First-principles data

Ba$_3$Mg$_2$Zn(110) slab [P4/mmm, no. 123], 11.6 Å film by HSEsol (remark: doubtful: it includes the strain energy of another functional's geometry) -> surface energy 0.45 J/m2